Simulation summary

r²SCAN run on amorphous InGaZnO4 of low density (5.24 g/cm³), O atom (neighbours Ga at 1.84 Å (which has 3 O), Ga at 1.85 Å (4 O), Zn at 2.13 Å (4 O); 3.4 Å from the defect) at an O vacancy holding one H (charge 0; as H on metal; the missing O was bonded to 2 Ga and 1 Zn; nearest metals Zn at 1.6 Å, Ga at 1.9 Å, Ga at 2.7 Å, Zn at 2.8 Å and Zn at 3.6 Å) (remark: a learned potential made the glass; this form is never the stable one in HSE06) finished: integrated s spin density within the atom's PAW sphere = 0.005 electrons, p-orbital spin population in the atom's PAW sphere = 0.055 electrons